1. K2Zn7Sn2As8 in P42/nmc: r2SCAN+rVV10 density 5.19 g/cm³, energy above competing phases 37 meV/atom, cohesive energy 2.69 eV/atom
2. KHTe2O6F2 in P1: r2SCAN+rVV10 density 3.89 g/cm³, energy above competing phases 30 meV/atom, cohesive energy 3.73 eV/atom
3. IrSiP in Pmn21: r²SCAN density 9.17 g/cm³, energy above competing phases 83 meV/atom, cohesive energy 5.69 eV/atom
4. ScIrAl4GeSi in R3m: r²SCAN density 5.09 g/cm³, energy above competing phases 29 meV/atom, cohesive energy 4.85 eV/atom, states at Fermi level 0.27 per eV per atom
5. Zr5Cd2PbB8 in P3m1: r²SCAN density 7.40 g/cm³, cohesive energy 5.94 eV/atom, states at Fermi level 0.208 per eV per atom
6. KNaBiS2 in P-1: r2SCAN+rVV10 density 3.84 g/cm³, energy above competing phases 103 meV/atom, cohesive energy 3.08 eV/atom
7. Ba6RuSn2 in Fm-3m: r2SCAN+rVV10 density 5.49 g/cm³, energy above competing phases 188 meV/atom, cohesive energy 3.34 eV/atom, states at Fermi level 0.46 per eV per atom
8. Nb3Cd in C2/m: r²SCAN density 8.72 g/cm³, energy above competing phases 28 meV/atom, cohesive energy 5.06 eV/atom, states at Fermi level 1.03 per eV per atom
9. YAG garnet: r²SCAN density 4.55 g/cm³, energy above competing phases -22 meV/atom, cohesive energy 6.80 eV/atom; vs expt.: density 4.55 g/cm³ (cubic, synthetic)
10. SrY2Al8C8 in P2/m: r²SCAN density 3.61 g/cm³, energy above competing phases 73 meV/atom, cohesive energy 5.55 eV/atom
11. Sr2PtGeO6 in R-3: r²SCAN density 7.59 g/cm³, energy above competing phases 93 meV/atom, cohesive energy 5.03 eV/atom
12. Na6Sr4CaCdIn6O18 in C2: r²SCAN density 5.57 g/cm³, cohesive energy 4.42 eV/atom